Simulation summary

| crystal | space group | functional | remark | highest phonon wavenumber at q = 0 (without LO–TO splitting) [cm⁻¹] |
|---|---|---|---|---|
| Cu2 Ni3 Ru1 | P3m1 | PET-OMat-S (machine-learned potential) | without LO-TO splitting | 283 |
| Ca2Zn4AlSi3 | C222 | PET-OMat-S (machine-learned potential) | without LO-TO splitting | 274 |
| Cs1 Hg1 Li1 Te2 | I-4m2 | PET-MAD-S 1.6 (machine-learned potential) | without LO-TO splitting | 256 |
| Mn1 Ni6 Rh2 | C2/m | SevenNet-0 (machine-learned potential) | without LO-TO splitting | 268 |